According to r2SCAN molecular dynamics, the recoil ejection of SiCl from the surface of Cl-terminated Si(111) (one Cl per surface Si atom) (kick along the outward normal to the group SiCl as a whole, which has 3 Si-Si bonds to the surface and whose Si lies 2.06 Å below the highest atom, 1.15 nm² cell at 0 K, one trajectory after a recoil of 8.435 eV) has a ΔE_pot at 10.17 fs of 0.83 eV, a ΔE_pot at 21.46 fs of 2.55 eV, a ΔE_pot at 36.68 fs of 4.57 eV, a ΔE_pot at 53.64 fs of 5.83 eV, a ΔE_pot at 78.43 fs of 6.30 eV and a ΔE_pot at 106.38 fs of 7.07 eV. According to r2SCAN molecular dynamics, one impact of a neutral 15 eV He atom on bare W(100) surface (incident along the normal, on a line that passes 0.46 Å from W at the top and 1.80 Å from W 1.5 Å below the top, slab at 0 K, depths below the host's highest atom, negative above it) (remark: one trajectory, not a mean) has a ΔE_pot at 74.6 fs of 0.61 eV. At the r2SCAN molecular dynamics level, one impact of a neutral 6.8 eV Xe atom on bare Pt(111) surface (incident at 30° from the normal, on a line that passes 2.00 Å from Pt at the top and 1.15 Å from Pt at the top, slab at 0 K, depths below the host's highest atom, negative above it) (remark: one trajectory, not a mean) shows a ΔE_pot at 1.3 fs of -0.06 eV, a ΔE_pot at 24 fs of -0.11 eV, a ΔE_pot at 44.4 fs of -0.11 eV, a ΔE_pot at 64.9 fs of 0.16 eV, a ΔE_pot at 86.4 fs of 1.42 eV and a ΔE_pot at 118.7 fs of 3.64 eV.